First-principles data

## an adatom of Cl on free-standing monolayer WSe2 (2H) under 2% biaxial compression
DFT-HSE06 results
remark: not checked against measurements
uncharged-defect formation energy (μ from Cl₂ gas): 0.64 eV

## Pd substituted at the Ta position in non-crystalline Ta₄₀W₃₅Si₂₅, sample mean, one value per site
DFT-r2SCAN results
remark: not checked against measurements; a learned potential made the glass; only 2 sites gave a value; sites were chosen for an easy hop of the host's atom
solute–vacancy binding energy for an adjacent Ta vacancy (positive = attraction): 0.13 eV
energy barrier for hopping into an adjacent Ta vacancy: 0.46 eV
vacancy-hop activation energy relative to Ta self-diffusion (migration barrier difference minus binding energy): -0.61 eV

## unsaturated Ga bond with As_2O back-bonds near the interface of Al₂O₃ on cation-terminated In₀.₅Ga₀.₅As(001), 0.5 Å into the In0.5Ga0.5As from interface 1, the upper cation-terminated (001) face of In0.5Ga0.5As against Al2O3, total charge 0, reaction: among the atoms of Ga-H + HCl, a step that breaks Cl-H and forms In-Cl, Al-O and H-H
HISS results
remark: one path at one site in one model; a more direct path may be much lower; the H2 is bound to the site; an end point may not be fully relaxed; not checked against measurements
energy of the transition state with respect to a lone neutral passivated site and a free HCl molecule: 0.39 eV

## beta-Ga₂O₃ (C2/m), Sn replacing Ga adjacent to Mg replacing Ga, charge +1, spin 1/2, on the Ga site with 6 O at a mean 2.00 Å and the Ga site with 6 O at a mean 2.00 Å, about C1 symmetry, nucleus: O with 3 Ga at 1.84 to 1.96 Å, 3.03 Å from the atom with the most spin
DFT-HSE06 results
¹⁷O HFC principal value A_ii (lowest in magnitude): -0.01 MHz
intermediate-magnitude principal value of the ¹⁷O hyperfine tensor: 0.10 MHz
largest-magnitude principal value of the ¹⁷O hyperfine tensor: -12.6 MHz
core contribution to the ¹⁷O Fermi contact term: 3.32 MHz